First-principles data

compound	system	method	remark	result
Ga substituting for Si at the NiSi2(001)/Si(001) interface	1.69×10¹⁴ per cm²	hybrid DFT (HSE06)	the reference site may not be converged; an idealized interface; the same calculation in r2SCAN failed its lab check	segregation energy (from the interior of Si) -1.15 eV; segregation energy (from the interior of NiSi2) 0.19 eV; partition energy (inside NiSi2 less inside Si) -1.33 eV
Fe as an interstitial at the interface of β-Si3N4 on Si(111)	1.95×10¹⁴ per cm²	DFT (r2SCAN)	another sort of site lies lower; an idealized interface; this method failed its lab check	segregation energy (from the interior of Si) -0.29 eV; potential step from the dopant (rise of Si3N4's bands against Si's) 0.24 eV
Ge impurity on the Si site at the interface between C54-phase TiSi2(311) and Si(111)	1.3×10¹⁴ per cm²	DFT (r2SCAN)	the contact is strongly strained; an idealized interface; this method failed its lab check	segregation energy (from the interior of Si) -0.07 eV; segregation energy (from the interior of C54-TiSi2) -0.25 eV; partition energy (inside C54-TiSi2 less inside Si) 0.18 eV
In in place of Ge or Si at the interface of Ge on Si(110)	1.59×10¹⁴ per cm²	DFT (r2SCAN)	-	segregation energy (from the interior of Si) -0.40 eV; segregation energy (from the interior of Ge) 0.04 eV; partition energy (inside Ge less inside Si) -0.45 eV